α-tellurium dioxide, Sc at the Te position, 1/16 substitution; GGA-PBEsol; net spin moment of the cell 0.970 μB; largest spin moment on one atom 0.086 μB
triclinic ZnCrPO5 [No. 2], neutral O monovacancy (site 1 of 3), cell size N_atoms = 32; GGA-PBEsol; net spin moment of the cell 0.000 μB; largest spin moment on one atom 2.456 μB
SiBiTe3, neutral Te-on-Bi antisite in a sheet, 30-atom cell; optB86b-vdW (remark: doubtful: the moment doesn't fit the electron count, so bands are partly filled on this k-mesh); net spin moment of the cell 0.708 μB; largest spin moment on one atom 0.175 μB
orthorhombic In5Al2PAs6 [No. 44], Hf at the In position (site 2 of 5), 1/10 substitution; r2SCAN+D3(BJ)-ATM (remark: doubtful); net spin moment of the cell 0.179 μB; largest spin moment on one atom 0.073 μB
RbCaVCl6 [P312], neutral Ca interstitial, 27-atom cell; LDA+U; net spin moment of the cell 8 μB; largest spin moment on one atom 2.446 μB
monoclinic KCdFCl2 [No. 11], neutral interstitial H atom, cell size N_atoms = 30; PBEsol+D3(BJ); net spin moment of the cell 1 μB; largest spin moment on one atom 0.521 μB
Ca2MnBr6, neutral Ca vacancy in a sheet, 27-atom cell; LDA; net spin moment of the cell 13 μB; largest spin moment on one atom 4.767 μB
rhombohedral Cd7Se3Te4 [No. 160], As at the Se position (site 1 of 3), 1/9 substitution; r²SCAN (remark: doubtful: the moment doesn't fit the electron count, so bands are partly filled on this k-mesh); net spin moment of the cell 0.536 μB; largest spin moment on one atom 0.072 μB